| Compound | Symmetry | Case | Method | Remark | Result |
|---|---|---|---|---|---|
| α-AlF₃(01-12) with one extra AlF₃ formula unit | - | ligand transfer F* + Hhfac → hfac* + HF, which hands hfac to the added Al atom (originally bonded to 5 F), surface unit cell of 1.92 nm² | rev-vdW-DF2//r²SCAN+rVV10 | r2SCAN+rVV10 missed its lab check on barriers; a higher saddle may lie on the way; a lower path may exist; the barrier may be largely the molecule's release from another site | forward activation barrier starting from the adsorbed reactant 2.09 eV; transition state energy with respect to the separated reactants 0.59 eV; reverse barrier from the adsorbed products 0.07 eV |
| InGaZnO4 | P2/m | Mg on Zn's site next to W on In's site, Ga and Zn ordered in rows, charge +2, spin 1/2, on the In site with 6 O at a mean 2.19 Å, about C1 symmetry, nucleus: W with 6 O at 1.92 to 2.04 Å, part of the defect and with the most spin | HSE06 hybrid DFT | transition-metal guests' couplings missed their lab check; sensitive to the k-mesh; the orbital term is left out, and may be large; the isotropic part lacks core polarization; in a test radical the isotropic part was over 25% off the all-electron value | axial hyperfine parameter b for ¹⁸³W (with A∥ = a + 2b) -33.2 MHz |
| gaseous InMe(OMe)2 | - | name: dimethoxo(methyl)indium | binary-encounter-Bethe (BEB) theory on G0W0 levels//ωB97X-D3(BJ) | not checked against measurements | electron impact energy at maximum σ_ion 81 eV |
| aqueous cleavage of the Si-H bond of Si(OSiH3)(SiH3)2-H (a cluster model of silicon's native oxide) by F⁻ with NH4⁺ | - | 3 more waters included explicitly, 1 mol dm⁻³ etchant with its components already associated, proceeds associatively | r²SCAN-D4/SMD//B3LYP-D4 | this method missed its lab check; the change with temperature is unreliable | lg(k/s⁻¹) per bond from Eyring theory at 80 °C and c(preassociated etchant) = 1 mol/L 2.6 |
| wz-ZnO with Sn and compensating vacancies on 2.08% and 2.08% of the cation lattice sites, respectively | - | unstressed, one Zn₄₆SnO₄₈ SQS, +P to −P along the lowest unconstrained path located, 48 f.u. switched | HSE06 on r²SCAN+rVV10 geometries | not checked against measurements | ferroelectric switching barrier 45.6 meV per formula unit |
| (10-14) NiCl₂ with one additional NiCl₂ unit | - | reaction Ni* + 2 Cl* + C2H6(g) → NiCl(C2H5)(g) + HCl(g) at the added Ni atom (originally bonded to 4 Cl), surface unit cell of 1.44 nm² | HSE06-D3(BJ)//r²SCAN+rVV10 | r2SCAN+rVV10 missed its lab check on which materials etch; another spin state is close in energy | total reaction energy per atom removed 3.37 eV |
| Si(001)-2×1 surface without adsorbates | - | band of the rock of SiH2 bonded to Cl and Ge (one mode per cell) at the reacting site after the step SiH3Cl(g) → SiH2Cl* + H* (at the two atoms of one dimer (bare Si and bare Ge)), 2.4 nm² supercell | GGA-PBEsol | the product may have lower forms | harmonic vibrational wavenumber ν̃ 444 cm⁻¹ |
| AlN(0001), with three F for every four top Al atoms | - | C atom (bonded to 2 C and N) of intact adsorbed aniline, coverage 1.00 per nm² | r²SCAN on r²SCAN+rVV10 geometries | the slab has an unscreened polarization field; a bond of the surface opens | atoms-in-molecules (AIM) charge on C in the ground state 0.15 e; C Bader charge (core-hole state, incl. hole charge) -0.86 e; increase in the adsorbate's Bader electron population with the core hole (an overestimate of the charge transfer) 0.23 |